DFT results

formula	case	method	remark	⁷¹Ga NMR quadrupolar coupling parameter C_Q [MHz]
glassy InGaZnO$_4$	Ga atom (bonded to 4 O; 3.79 Å from the defect) at an O vacancy holding one H (charge -1; as H on metal; the missing O was bonded to 1 In, 1 Ga and 1 Zn; nearest metals Ga at 1.4 Å, In at 1.7 Å, Zn at 2.2 Å, Zn at 3.3 Å and In at 3.5 Å)	LAK on r²SCAN geometries	such values missed their lab check; a learned potential made the glass; metals trap two of the electrons, and in HSE06 such forms are almost never as stable as charge +1	-9.4